MnPt7Si2 [I4/mmm] was studied in PET-OMat-S (machine-learned potential) (remark: without LO-TO splitting), where its highest zone-center phonon frequency equals 396 cm-1.
Within AM05, RbLiPtF$_6$ [P312] (remark: without LO-TO splitting) is found to have a highest zone-center phonon frequency of 576 cm-1.
MnFe$_2$Co$_4$Pd$_2$ [P3m1] was studied in PET-OMat-S (machine-learned potential) (remark: without LO-TO splitting), where its highest zone-center phonon frequency equals 263 cm-1.
Within PET-MAD-S 1.6 (machine-learned potential), Rb$_2$SeI$_6$ [Fm$\bar{3}$m] (remark: without LO-TO splitting) is found to have a highest zone-center phonon frequency of 183 cm-1.
AuIn$_5$S$_4$Se$_4$ [P$\bar{4}$2m] was studied in DFT (PBEsol) (remark: without LO-TO splitting), where its highest zone-center phonon frequency equals 337 cm-1.
Mn6C2O [P-421m] was studied in DFT (PBEsol) (remark: without LO-TO splitting), where its highest zone-center phonon frequency equals 710 cm-1.
RuCo2AgCu4 [R-3m] was studied in SevenNet-0 (machine-learned potential) (remark: without LO-TO splitting), where its highest zone-center phonon frequency equals 201 cm-1.
Within MACE-MPA-0 (machine-learned potential), Al$_2$RuCu$_2$ [I4/mmm] (remark: without LO-TO splitting) is found to have a highest zone-center phonon frequency of 336 cm-1.
Zr$_4$NbGa$_3$ [I4/mmm] was studied in MACE-MPA-0 (machine-learned potential) (remark: without LO-TO splitting), where its highest zone-center phonon frequency equals 198 cm-1.
Within vdW-DF3-opt2, PbZrN2 [R-3m] (remark: without LO-TO splitting) is found to have a highest zone-center phonon frequency of 541 cm-1.
Within SOGGA11, rock-salt YTe (remark: without LO-TO splitting) is found to have a highest zone-center phonon frequency of 171 cm-1.
Within MACE-MPA-0 (machine-learned potential), Ti5MoRh4 [P4/mmm] (remark: without LO-TO splitting) is found to have a highest zone-center phonon frequency of 280 cm-1.
La$_4$SnSbTe$_2$ [P2/m] was studied in HSE06 hybrid DFT (remark: without LO-TO splitting), where its highest zone-center phonon frequency equals 144 cm-1.
Within MACE-MPA-0 (machine-learned potential), YAuCu$_4$ [F$\bar{4}$3m] (remark: without LO-TO splitting) is found to have a highest zone-center phonon frequency of 238 cm-1.
AuCuZn$_2$ [Pmmn] (-0.8% (001) biaxial strain) was studied in PET-OMat-S (machine-learned potential) (remark: without LO-TO splitting), where its highest zone-center phonon frequency equals 200 cm-1.
MnNi$_2$Al [P4/mmm] was studied in PET-OMat-S (machine-learned potential) (remark: without LO-TO splitting), where its highest zone-center phonon frequency equals 327 cm-1.
Within DFT (PBEsol), ZrPd2Co [P4/mmm] (remark: without LO-TO splitting) is found to have a highest zone-center phonon frequency of 221 cm-1.
Within PET-OMat-S (machine-learned potential), RuZrVN2 [R3m] (remark: without LO-TO splitting) is found to have a highest zone-center phonon frequency of 584 cm-1.
Rb2SCl4 [I4/mmm] was studied in MACE-MPA-0+D3(BJ) (machine-learned potential) (remark: without LO-TO splitting), where its highest zone-center phonon frequency equals 270 cm-1.
Mn8Ge [I4/mmm] was studied in PET-OMat-S (machine-learned potential) (remark: without LO-TO splitting), where its highest zone-center phonon frequency equals 284 cm-1.
Co$_8$InSiAl$_6$ [Fmmm] was studied in MACE-MPA-0 (machine-learned potential) (remark: without LO-TO splitting), where its highest zone-center phonon frequency equals 357 cm-1.
FeNi$_6$Cu [P4/mmm] was studied in DFT (PBEsol) (remark: without LO-TO splitting), where its highest zone-center phonon frequency equals 298 cm-1.
V$_4$Re$_5$ [I4/mmm] was studied in PET-OMat-S (machine-learned potential) (remark: without LO-TO splitting), where its highest zone-center phonon frequency equals 324 cm-1.
GeHBr3 [P63] was studied in rVV10 (remark: without LO-TO splitting), where its highest zone-center phonon frequency equals 2086 cm-1.